With r²SCAN+rVV10, we obtain for AlAsCdS (11-20) (R3m) an ionization potential of 5.84 eV.